Simulation summary

With r²SCAN, we obtain for amorphous Mo$_{46}$B$_{34}$Al$_{20}$ (remark: a learned potential made the glass; not converged) a thermoelectric power at room temperature of 1.6 uV/K.